Calculated properties

## monoclinic Bi2ScS4Br (P21/m, monoclinic), (1 0 -1) surface
r2SCAN+rVV10 results
ionization energy: 6.51 eV

## monoclinic silver zinc manganese oxide Ag2ZnMnO4 (P2/m, monoclinic), (1 1 -1) surface
r2SCAN+U results
ionization energy: 5.36 eV

## orthorhombic ordered Sn0.5Ge0.5O2 (Cmmm, orthorhombic), (0 1 0) surface
r2SCAN+rVV10 results
ionization energy: 7.62 eV

## tetragonal NiSb2O4 (P42/mbc, tetragonal), (1 1 0) surface
r2SCAN+U results
ionization energy: 6.21 eV

## tetragonal ordered InSb0.5As0.5 (I-42d, tetragonal), (1 1 0) surface
r2SCAN+rVV10 results
ionization energy: 4.93 eV

## Bi2Ga2Al2O9 (Pbam), (010) surface
DFT-r2SCAN results
ionization energy: 5.80 eV

## orthorhombic Na3Sr2SbO6 (Fddd, orthorhombic), (1 0 3) surface
DFT-r2SCAN results
ionization energy: 4.13 eV

## CaTa4O11 (P6322), (11-20) surface
DFT-r2SCAN results
ionization energy: 7.40 eV

## rhombohedral magnesium vanadium oxide Mg3V2O8 (R-3m, rhombohedral), (02-21) surface
DFT-r2SCAN results
ionization energy: 7.75 eV

## MgZn2BeO4 (Pmn21), (110) surface
DFT-r2SCAN results
ionization energy: 6.82 eV

## orthorhombic strontium terbium selenide SrTb2Se4 (Pnma, orthorhombic), (1 0 0) surface
DFT-r2SCAN results
remark: 4f levels left out
ionization energy: 5.07 eV

## tetragonal BeSiSb2 (I-42d, tetragonal), (1 1 0) surface
DFT-r2SCAN results
ionization energy: 4.90 eV